β-Si₃N₄(0001) with NH₂ and NH coverages of 6.0 and 6.0 nm⁻², band of the bend of NH bonded to two Si (2 modes per cell) at the reacting site before the step N-H* + SiCl4 → N-SiCl3* + HCl, lateral cell size 1.5 nm²; PBEsol (remark: not checked against measurements); integrated IR absorption intensity per cell, polarised along the surface normal 17 km/mol
α-cristobalite SiO2(101) with 4.9 single silanols per nm², band of the O-H stretch of OH bonded to Si (one mode per cell) at the reacting site before the step O-SiMe3* + WF6 → O-WF5* + SiMe3F (earlier: SiMe3(NMe2) binds at O-H and loses NMe2 as HNMe2), 1.6 nm² cell; PBEsol (remark: not checked against measurements); integrated IR absorption intensity per cell, polarised along the surface normal 30 km/mol
Ge(100)-(2×1), with one OH and one H on each dimer, and every OH on the same side of the row, band of the rock of CH3 bonded to C (mixed with the rock of CH2 bonded to C and N; the lower in wavenumber of 2 such; one mode per cell) at the reacting site after the step O-H* + Hf(NEtMe)4 → O-Hf(NEtMe)3* + HNEtMe, 1.3 nm² cell; rev-vdW-DF2 (remark: not checked against measurements; the product may have lower forms); integrated IR absorption intensity per cell, polarised along the surface normal 0.0 km/mol
(2×1) Si(001) with H termination everywhere else, band of the antisymmetric Si-H stretch of SiH3 bonded to Si (2 modes per cell) at the reacting site after the step SiH3CH3(g) → SiH3* + CH3* (at the two atoms of one dimer (bare Si and bare Si)), lateral cell size 2.4 nm²; rev-vdW-DF2 (remark: not checked against measurements; the product may have lower forms); integrated IR absorption intensity per cell, polarised along the surface normal 1.5 km/mol
OH-terminated amorphous HfO₂ (6.7 OH nm⁻²), band of the antisymmetric Mo-O stretch of O bonded to Hf and Mo (one mode per cell) at the reacting site after the step O-H* + MoO2Cl2 → O-MoO2Cl* + HCl, lateral cell size 1.2 nm²; r2SCAN+rVV10 (remark: not checked against measurements; one small patch, and a learned potential made the glass; the product may have lower forms); integrated IR absorption intensity per cell, polarised along the surface normal 9.4 km/mol
bare rutile SnO2(110), band of the Mo-O stretch of O bonded to Mo (one mode per cell) at the reacting site after the step MoO2Cl2 → MoO2Cl* + Cl*, 1.3 nm² cell; PBEsol (remark: not checked against measurements; the product may have lower forms; rough, from few k-points); I_IR per cell (in-plane, x + y) 3.1 km/mol
hydroxyl-terminated α-Al₂O₃(0001) (15.3 μ-OH/nm²), band of the O-H stretch of weakly hydrogen-bonded OH bonded to two Al (the lower in wavenumber of 2 such; one mode per cell) at the reacting site before the step O-SiMe3* + TiCl4 → O-TiCl3* + SiMe3Cl (earlier: SiMe3(NMe2) binds at O-H and loses NMe2 as HNMe2), lateral cell size 1.4 nm²; PBEsol (remark: not checked against measurements; rough, from few k-points); I_IR per cell (in-plane, x + y) 47 km/mol
clean W(110), band of the bend of CH bonded to two C and two W (mixed with the bend of CH bonded to two C and W; the highest in wavenumber of 5 such; 2 modes per cell) at the reacting site after the step RuCp2 → Ru(C5H5)* + C5H5*, lateral cell size 1.1 nm²; PBEsol (remark: not checked against measurements; the product may have lower forms); integrated IR absorption intensity per cell, polarised along the surface normal 0.1 km/mol
OH-terminated amorphous InGaZnO₄ (6.9 OH nm⁻²), band of the Si-O stretch of O bonded to Ga and Si (one mode per cell) at the reacting site after the step O-H* + Si2Cl6 → O-Si(SiCl3)Cl2* + HCl (SiCl3 = trichlorosilyl), lateral cell size 1.2 nm²; rev-vdW-DF2 (remark: not checked against measurements; one small patch, and a learned potential made the glass; the product may have lower forms); integrated IR absorption intensity per cell, polarised along the surface normal 34 km/mol
bare Ru(0001), band of the bend of CH bonded to two C and two Ru (mixed with the bend of CH bonded to two C and Ru; skeletal bend at CH bonded to two C and two Ru; the lower in wavenumber of 2 such; one mode per cell) at the reacting site before the step C5H5* → C5H4* + H* (earlier: Cp is adsorbed alone), 1.0 nm² cell; rev-vdW-DF2 (remark: not checked against measurements); integrated IR absorption intensity per cell, polarised along the surface normal 7.6 km/mol
4H-SiC(0001) with one Si–H bond at every outermost Si atom, band of the rock of CH3 bonded to N (mixed with the antisymmetric deformation of CH3 bonded to N; the highest in wavenumber of 3 such; 3 modes per cell) at the reacting site after the step Si-H* + Hf(NMe2)4 → Si-Hf(NMe2)3* + HNMe2, lateral cell size 1.0 nm²; PBEsol (remark: not checked against measurements; the product may have lower forms; rough, from few k-points); I_IR per cell (in-plane, x + y) 150 km/mol
Ir(111), with a quarter layer of O in fcc hollows (2×2), band of the C-C stretch of CH2 bonded to C and Ir (one mode per cell) at the reacting site after the step Ru(EtCp)2 → C14H17Ru* + H* (Ru(EtCp)2 dissociates at a C-H bond of an ethyl's CH3), 1.0 nm² cell; rev-vdW-DF2 (remark: not checked against measurements; the product may have lower forms); integrated IR absorption intensity per cell, polarised along the surface normal 0.3 km/mol